DFT results

Task: estimate the hybrid DFT (HSE06) result for Cu2NiSc3 (space group Cmmm) (-3% (001) biaxial strain).
Answer: volume 16.3 Å³/atom

Q: What does DFT-LDA give for CuAgBr6 (space group P312)?
A: The volume is 23.7 Å³/atom.